{"formula": "adsorbed atomic H on Si-terminated, (112)-oriented tetragonal WSi₂ predosed with O to a coverage of 14.5 × 10¹⁴ atoms/cm²", "case": "1.24 nm² cell", "xc": "optB88-vdW//rev-vdW-DF2", "remark": "the same calculation in rev-vdW-DF2 missed its lab check on clean surfaces; the surface itself rearranges; the layer rearranges into a lower form than its reference; may include a further rebuilding of the surface", "reaction energy of formation from gaseous H₂ [eV]": -0.36, "ΔE_ads relative to the clean surface (positive = weaker adsorption) [eV]": 0.22}
{"formula": "oxygen vacancy near the a-SiO₂/a-InGaZnO₄ interface (model 2)", "case": "5.7 Å into the amorphous SiO2 from interface 2, at a site bonded to 2 Si, Fermi level at the VBM of amorphous InGaZnO4, against O2 molecules", "xc": "HISS", "remark": "one site in one model; a lower state of another sort isn't counted; not checked against measurements", "ΔE_f, charge state +2 [eV]": 0.00}
{"formula": "HCOO adsorbed on the Mo(110) surface with 2.3 preadsorbed EtCp ligands per nm²", "case": "1.75 nm² cell", "xc": "RPBE//rev-vdW-DF2", "remark": "the same calculation in rev-vdW-DF2 missed its lab check on clean surfaces", "formation energy relative to H₂O(g), CH₄(g) and H₂(g) [eV]": 1.46}
{"formula": "interstitial hydrogen near the interface of SiO₂ with Si₀.₅Ge₀.₅(001) pseudomorphically strained to Si", "case": "0.9 Å into the amorphous SiO2 from interface 2, bonded to 1 O at charge +1, bonded to 1 Si at charge -1, Fermi level at the VBM of Si0.5Ge0.5, against H2 molecules", "xc": "HISS", "remark": "one site in one model; its rebonding leaves an atom further out short of a bond; not checked against measurements", "ΔE_f, charge state 0 [eV]": 1.35}
{"formula": "CH₃CH adsorbed on the ZrAl₃(110) surface, D0₂₃ structure, Al-terminated", "xc": "RPBE//rev-vdW-DF2", "remark": "the same calculation in rev-vdW-DF2 missed its lab check", "E_form using CH₄ gas and H₂ gas as references [eV]": 1.67}
{"formula": "Al(C2H5)(dmap) adsorbed on Al/Cu-terminated θ-CuAl2(101)", "case": "dmap: 1-dimethylamino-2-propoxide", "xc": "RPBE//rev-vdW-DF2", "remark": "the same calculation in rev-vdW-DF2 missed its lab check", "ΔE_f (vs. Al(s), CH₄(g), H₂O(g), NH₃(g), H₂(g)) [eV]": 5.72}
{"formula": "adsorbed hydrogen atom on an iridium (111) surface already carrying 1.2 cyclopentadienyl ligands per square nanometer", "case": "1.61 nm² cell", "xc": "optB88-vdW//rev-vdW-DF2", "remark": "the same calculation in rev-vdW-DF2 missed its lab check on clean surfaces", "reaction energy of formation from gaseous H₂ [eV]": -0.45}
{"formula": "V_Ga near the Al₂SiO₅/GaN(0001) interface", "case": "3.5 Å into the GaN from interface 1, the Ga face, (0001), of GaN against Al2SiO5, at a site bonded to 4 N, Fermi level at the VBM of GaN, against α-Ga", "xc": "HSE06 hybrid DFT", "remark": "one site in one model; a hybrid's energy for a metal is a doubtful reference; not checked against measurements", "ΔE_f, charge state 0 [eV]": 7.85, "ΔE_f, charge state -1 [eV]": 9.38, "ΔE_f, charge state -2 [eV]": 11.25, "ΔE_f, charge state -3 [eV]": 13.66}